Calculated properties

- Y2VAsO8 (space group I-4m2), (100) surface, 3.5 Å film: DFT-r2SCAN electron affinity 3.50 eV
- Cs3Ag2Cl3Br2(100) surface (space group I4/mmm), 10.2 Å thick film: DFT (LDA) electron affinity 2.98 eV
- CuBiSF2(110) surface (space group Cmcm), 11.0 Å thick film: AM05 electron affinity 3.28 eV
- Sn4OF6 (space group P212121), (001) surface, 8.0 Å film: LAK electron affinity 2.09 eV